Computed values

## monoclinic zirconia, Ta at the Zr position complexed with a vacant Zr site (Ta(Zr)–Va(Zr)), q = -3
r2SCAN results
remark: such values missed their lab check, which had only other elements
initial-state Zr 3d binding-energy shift from the perfect crystal (one atom 3.3 Å from the defect's centre): -0.51 eV
initial-state Zr 3d binding-energy shift from the perfect crystal (one atom 3.6 Å from the defect's centre): -0.81 eV
initial-state Zr 3d binding-energy shift from the perfect crystal (one atom 4.3 Å from the defect's centre): -0.75 eV
initial-state Zr 3d binding-energy shift from the perfect crystal (one atom 4.5 Å from the defect's centre): -0.55 eV
initial-state Zr 3d binding-energy shift from the perfect crystal (one atom 5.0 Å from the defect's centre): -0.60 eV